First-principles data

## self-diffusion of Al along the fcc Al Σ9[1-10](221) STGB
GGA-PBEsol results
remark: the same calculation in r2SCAN missed its lab check
Em of the Al vacancy along [1-10]: 0.27 eV
Em of the Al vacancy along [11-4]: 0.27 eV
diffusion barrier of the Al self-interstitial along [1-10]: 0.23 eV
diffusion barrier of the Al self-interstitial along [11-4]: 0.33 eV